With PBE0-D3(BJ), we obtain for the gas-phase reaction Y(SiH3)Cl2 → YCl2 + SiH3 a reactant Y-Si distance to the leaving group of 2.892 Å, a total WMBO to the leaving ligand of 0.79, a relaxed force constant of the dissociating bond of 87 N/m, a Bader charge of the leaving ligand in the reactant of -0.61 e and a bond snapping energy (electronic, unrelaxed fragments) of 243 kJ/mol.